Within r2SCAN+SOC, SSc$_{2}$Se$_{2}$ (space group C2/m, #12) (remark: The undoped crystal's own electrons and holes change the coefficient by 10 μV/K or more up to 10¹⁸ per cm³ at 900 K, and the second set's often at heavier doping and lower temperature too. Those values hang on the gap, and on giving electrons and holes the same relaxation time. r2SCAN usually makes a gap too narrow. HSE06 gives these bands a gap of 1.41 eV) is found to have a largest principal value of the undoped σ/τ tensor at 600 K of 0.0010 ×10¹⁸ per Ω m s, a largest principal value of the undoped σ/τ tensor at 900 K of 0.037 ×10¹⁸ per Ω m s, a relaxation-time-normalized conductivity at 600 K (undoped, second-highest principal value) of 0.00099 ×10¹⁸ per Ω m s, a relaxation-time-normalized conductivity at 900 K (undoped, second-highest principal value) of 0.035 ×10¹⁸ per Ω m s, an undoped electrical conductivity over relaxation time along the third principal axis at 600 K of 0.00089 ×10¹⁸ per Ω m s and an undoped electrical conductivity over relaxation time along the third principal axis at 900 K of 0.031 ×10¹⁸ per Ω m s.